When a neutral F vacancy defect (Vac_F) in Mg₃NF₃ (Pm3̄m) (28-atom simulation cell) is calculated with PBE+D3(BJ), the calculated widest band gap in the vicinity of the Fermi level is 2.068 eV and the calculated electronic gap between occupied and empty levels is 0.259 eV.
When a neutral P antisite on the Ga site (P_Ga) (site 3 of 3) in Ga₃AlB₂P₆ (Pm) (24-atom simulation cell) is calculated with rSCAN, the calculated widest band gap in the vicinity of the Fermi level is 0.343 eV and the calculated electronic gap between occupied and empty levels is 0.000 eV.